Computed values

According to dielectric-dependent range-separated hybrid r²SCAN, OH2-for-Se substitution in a suspended 2H-WSe2 monolayer has a most stable charge with Fermi level in mid gap of 0.00 e, a highest stable charge of 2 e and a lowest stable charge of -1 e.
According to DFT-HSE06, an adatom of Pd on free-standing monolayer 1T-ZrSe2 has a most stable charge with Fermi level in mid gap of 0.00 e and an only stable charge of 0.00 e.
According to r²SCAN+rVV10, an adsorbed Ni atom on suspended monolayer MoS2 (2H phase) under 2% biaxial compression has a most stable charge with Fermi level in mid gap of 0.00 e.
According to r²SCAN+rVV10, Si_W–V_S complex in free-standing monolayer 2H-WS2 has a most stable charge with Fermi level in mid gap of 0.00 e.